Calculated properties

ordered Ta$_{0.5}$Nb$_{0.5}$N (space group Pc); DFT-r2SCAN; polycrystalline shear modulus in the Voigt-Reuss-Hill approximation 257.4 GPa; polycrystalline Young's modulus (Hill) 618.3 GPa; maximum zone-centre vibrational frequency of the computational cell 599.0 1/cm; alloy formation enthalpy from the I41md parent compounds NbN and TaN -2.454 meV/atom; ν (Hill average) 0.201; polycrystalline longitudinal sound velocity 7.708 km s⁻¹
ordered Zn$_{0.25}$Cd$_{0.75}$S (space group Cm), V$_\text{S}$ (q = 0) (site 1 of 4), vs. pure elements, 32 atoms/cell; SevenNet-0 (machine-learned potential); formation enthalpy 2.54 eV
Al2NP (space group P3m1), (11-20) surface, 8.7 Å film; DFT-PBE; specific surface energy 0.28 J/m²
(11-20) thallium indium sulfide-II surface (space group R-3m), slab thickness = 3.8 Å; DFT-HSE06; ionization energy 6.38 eV
AgCl (silver monochloride), (110)-oriented film, ≈10 Å thick, Ag → Au substitution at the outermost Ag sites; vdW-DF-cx (remark: doubtful: the gap is so narrow that the bands may be crossed or inverted); calculated smallest valence-to-conduction band gap at the same k-point 0.302 eV
ordered W$_{0.5}$Mo$_{0.5}$O$_3$ (space group P2$_1$/m); rev-vdW-DF2; unit-cell edge length a 3.841 Å; b lattice parameter 3.738 Å; unit-cell parameter c 14.21 Å; lattice angle β of the conventional cell 91.67 deg
Au2In3Sb (space group R3m), under +2% of biaxial strain in the (0001) plane (on the ordered crystal's own axes); DFT-PBEsol; unit-cell edge length a 4.727 Å; unit-cell parameter c 22.59 Å
In$_5$AlAs$_2$P$_4$ (space group Pmm2); DFT-PBEsol; incompressibility 66 GPa
In$_2$Te$_3$ (indium sesquitelluride) (space group R-3m), ultrathin sheet, 1 layer thick; PBE+D3(BJ); electronic DOS in a window of about ±0.2 eV centered on the Fermi energy 0.387 states/eV per atom
AuSn, (10-10)-oriented film, roughly 12 angstroms thick; optB88-vdW; electronic DOS in a window of about ±0.2 eV centered on the Fermi energy 0.528 states/eV per atom
(010) beta-tungsten diphosphide surface, slab thickness = 16.7 Å; DFT-PBEsol; vacuum work function 4.96 eV
SnSe$_2$ (stannic selenide) (space group Fd-3m); revPBE; calculated band gap 0.45 eV; vs observed: SnSe2 (phase not stated): band gap = 1.0 eV (single crystal, indirect, forbidden transitions, optical absorption)
WTaS3Se (space group Pm); DFT (LDA) (remark: doubtful: it includes the strain energy of another functional's geometry); ΔH$_f$ -1.02 eV atom⁻¹
(11-20) Mg$_2$CdZnO$_4$ surface (space group P3m1), slab thickness = 6.6 Å; PBE+D3 (remark: doubtful: it includes the strain energy of another functional's geometry); specific surface energy 1.40 J/m²
KMgAs (space group P4/nmm), Bi$_\text{Mg}$, 1 of 8 replaced; DFT-PBE; energy of substitution 2.60 eV
Ta2WRu (space group P4/mmm), (110) surface, 11.2 Å film; r²SCAN+SOC; electronic DOS in a window of about ±0.2 eV centered on the Fermi energy 0.660 states/eV per atom